hexagonal ScOCl [P6̄m2, hexagonal] by HSE06 hybrid DFT → calculated band gap 3.9 eV
orthorhombic Zn₂AlAsSe₂ [Imm2, orthorhombic] by HSE06 hybrid DFT → calculated smallest valence-to-conduction band separation at the same k-point 2.53 eV
orthorhombic TaSeF₃ [Cmc2₁, orthorhombic] by r2SCAN+rVV10 → net magnetization 0.0 μB per atom
trigonal Si₃P₂ [P3m1, trigonal] by r2SCAN meta-GGA → enthalpy of formation -0.1 eV/atom